* gaseous AsO(OH), name: hydroxooxoarsenic: ωB97X-D3(BJ) vibrational zero-point energy 0.457 eV
* gaseous Fe(OAc)2, name: bis(acetato)iron: ωB97X-D3(BJ) vibrational zero-point energy 2.798 eV